a single In adatom on bare Si(100), with buckled dimers (p(2×2)) by r2SCAN+rVV10 (remark: this method missed its lab check on barriers; may depend on the cell and k-mesh) → hopping barrier along the easiest diffusion direction 0.298 eV, hopping barrier in the direction with the second-lowest diffusion barrier 0.336 eV
Mo (space group Im-3m), randomly placed Hf atoms on Mo sites, 12.0 per 100 lattice sites by LDA on PBEsol geometries → density of states at the Fermi level 0.53 states/(eV atom)
α-quartz GeO2 (space group P3121), Y on Ge's site, charge 0, spin 1/2, about C1 symmetry, nucleus: Ge with 4 O at 1.70 to 1.77 Å, 4.03 Å from the atom with the most spin by PBEsol on HSE06 geometries (remark: a lower, rearranged state exists) → ⁷³Ge quadrupolar coupling constant 27.5 MHz, net spin within the atom's Voronoi cell 0.000 electrons
amorphous Si3N4 with 4.3 F and 4.3 NH per nm², etch step (*N)2SiF2 + Cl(g) → (*N)SiClF2 + *N• (Cl• breaking the Si-N back bond, from the Si side; once the site has reacted with 1 HF), bonded neighbors of one Si in the initial state: F (1.58 Å), F (1.58 Å), N (1.73 Å), N (1.74 Å), lateral cell area 1.16 nm² by r2SCAN+rVV10 (remark: this method missed its lab check on barriers; a barrierless path may exist; a higher saddle may lie on the way; a lower path may exist; any barrier to the etchant's arrival is left out; its edge-sharing tetrahedra may be unusually reactive; one patch of a glass that a learned potential made; one site of one small amorphous model; semilocal DFT tends to lower or remove radicals' barriers; the product is barely a minimum; the saddle covers only a later part of the step; the saddle covers only part of the step; the surface is metastable, as it has a lower form) → reverse reaction barrier 0.00 eV